Simulation summary

| formula | symmetry | case | method | remark | result |
|---|---|---|---|---|---|
| HfN | Fm-3m | Ru migration by the vacancy mechanism, on N's site, paired with a vacancy of N | RPBE on r2SCAN geometries | not checked against measurements; activation energies built on it missed their lab check | Em (3D) 2.81 eV; peak energy of the highest impurity–vacancy exchange step, measured from the most strongly bound impurity–vacancy pair 1.87 eV |
| the reaction cyclo[CH2CH2CH2CH2CHCH]* → cyclo[CH2CH2CH2CHCHCH]* + H* on Si-terminated tetragonal MoSi2(112) | - | - | optB88-vdW//rev-vdW-DF2 | the same calculation in rev-vdW-DF2 missed its lab check | barrier height from the adsorbed reactant to the transition state 0.80 eV; apparent activation energy relative to the gas-phase reactant -0.50 eV |
| gas-phase bond cleavage in HNCO⁻ yielding NCO + H⁻ | - | parent molecule: isocyanic acid | ωB97M-V//ωB97X-D3(BJ) | not checked against measurements; the ion is at best metastable | fragmentation energy at 0 K 3.42 eV |
| amorphous In-Ga-Zn oxide (In:Ga:Zn = 2:1:1) | - | interstitial H (charge 0; as H on metal; nearest metals Ga at 1.9 Å, Zn at 2.6 Å, Ga at 2.7 Å, Ga at 2.8 Å and In at 2.9 Å) | r²SCAN | not checked against measurements; a learned potential made the glass; this form is never the stable one in HSE06 | root-mean-square width of the entire electron spin resonance spectrum arising from indium, gallium and hydrogen hyperfine interactions 22.8 mT; rms width of the whole ESR spectrum from In, Ga and H hyperfine coupling with the dominant nucleus omitted 10.7 mT; PR_spin (fraction of cell, ≈170 atoms) 0.026 |
| beta-trisilicon tetranitride | - | interstitial arsenic | DD-RSH-CAM | a lower state may be missing; a further charge may be stable; the carriers may be the host's own; a charge may not be stable; this method missed its lab check | highest thermodynamically stable charge state 3 e |
| electron-impact fragmentation of IrO(OH) gas into the cation Ir(OH)⁺ and the atomic anion O⁻ | - | - | PBE0-D3(BJ)//ωB97X-D3(BJ) | not checked against measurements | reaction threshold energy from thermochemistry at 0 K 12.94 eV |
| otherwise clean silicon (001)-2×1 surface with one carbon atom just beneath the site | - | reaction H* + H* → H2(g) (recombinative desorption) at the two atoms of one dimer (Si-H and Si-H), surface cell area 2.36 nm² | HSE06-D3(BJ)//r2SCAN+rVV10 | not checked against measurements | reaction energy with products at infinite separation 2.28 eV; energy of reaction to the adsorbed products (desorption not included) 2.18 eV; energy cost of desorbing the gaseous product from the surface 0.10 eV |
| SiH₃CH₃ on the (110) surface of tungsten | - | - | rev-vdW-DF2 | - | smallest bond length between Si of the adsorbate and W of the surface 2.53 Å; smallest bond length between H of the adsorbate and W of the surface 1.81 Å; C–H bond length in the adsorbate 1.10 Å; C–Si bond length in the adsorbate 1.87 Å; longest Si-H bond length in the adsorbate 1.77 Å |